Computed values

Within r2SCAN, the (0001) surface of Zn4InGaO7 (P63/mmc) (ending in half a plane of GaO over O, from the bulk band edges) is found to have a valence band maximum below the vacuum level of 6.3 eV. Within r2SCAN, nitrogen in an interstitial position paired with nitrogen in an interstitial position in monoclinic HfO2 is found to have an ε(2+/4+) − E_v of 0.16 eV, an ε(0/2+) − E_v of 0.97 eV, an ε(-/0) − E_v of 2.59 eV and an ε(2-/-) − E_v of 2.65 eV. a NbTiSbO6(010) slab (P-1) (top layer O, then O and O, from the bulk band edges) was studied in r2SCAN, where its electron affinity χ equals 4.7 eV. Vacancy-mediated chlorine self-diffusion in fluorite-type SrCl2 (q = +1) was studied in r2SCAN, where its E_mig for a single NN jump of 3.50 Å equals 0.21 eV.